Crystal; Symmetry; Functional; Remark; Formation energy per atom [eV atom⁻¹]
CsRbPb2I6; Pmn21; rMS-RPBEl; -; -1.03
Cu2AgAlS4; I-42m; DFT (PBEsol); -; -0.45
Au4In7Cu; P-43m; DFT (PBEsol); -; -0.16
CaMnRhP2; I-4m2; mBEEF; -; -0.80
BaMgPdCd; R3m; MACE-MPA-0 (machine-learned potential); -; -0.43
Ga4BAs4Sb; R3m; r2SCAN+D4; -; -0.16
BaMgF4; Cmcm; DFT-LDA; doubtful: it includes the strain energy of another functional's geometry; -3.92
Ni3Pb; Pm-3m; PET-OMat-S (machine-learned potential); -; 0.15
Y3Rh2Ag; P4/mmm; MACE-MPA-0 (machine-learned potential); -; -0.69
LaPtAs; I41md; HSE06 hybrid DFT; -; -1.51
Zn2SnTe4; P-42m; PET-MAD-S 1.6 (machine-learned potential); -; -0.40
Al3Ge; Pm-3m; r2SCAN+D3(BJ); -; 0.16